Q: What does DFT (PBEsol) give for ordered Hf0.5Zr0.5B [P4/mmm]?
A: The formation energy is -0.41 eV per atom.

Q: What does DFT (PBEsol) give for Cs2AuCuO4 [Amm2]?
A: The formation energy is -0.94 eV per atom.

Q: What does DFT (PBEsol) give for Cu6FeGeS8 [F-43m] (-1.6% biaxial strain in the (001) plane)?
A: The calculated band gap is 0.00 eV.

Q: What does DFT (PBE) give for Na2AgF4 [Cmmm]?
A: The volume is 16.1 Å³ per atom.